DFT results

Ge₃As₂Se₆ (space group R3̄m) by r²SCAN+rVV10 => calculated smallest direct band-gap energy E_g,dir 0.43 eV
CaYCuTe₃ (space group P2₁/m) by r²SCAN+rVV10 => rms displacement of Cu along the a axis at 298 K 0.154 Å, b-axis RMS displacement of Cu at 298 K 0.148 Å, root-mean-square displacement of copper along the c axis at 298 K 0.138 Å, rms displacement of Te along the a axis at 298 K 0.113 Å, b-axis RMS displacement of Te at 298 K 0.099 Å, root-mean-square displacement of tellurium along the c axis at 298 K 0.109 Å